Simulation summary

At the r²SCAN level, the (10-11) surface plane of LaRh3B2 (space group P6/mmm) (terminated by half a plane of Rh, with B beneath) shows a scalar surface stress ½ Tr f (positive if tensile) of -0.2 N/m.
According to r²SCAN, the (110) surface plane of ScAg2Al (space group Fm-3m) (ScAg2Al-terminated, with ScAg2Al beneath) has a scalar surface stress ½ Tr f (positive if tensile) of 1.8 N/m.
According to r²SCAN, the (110) surface of CrB-type CaSi (space group Cmcm) (ending in Ca over Si) has a scalar surface stress ½ Tr f (positive if tensile) of 0.9 N/m.
At the r²SCAN level, the (001) surface plane of CaPtAl (space group Pnma) (Ca-terminated, with Pt beneath) shows a scalar surface stress ½ Tr f (positive if tensile) of 1.0 N/m.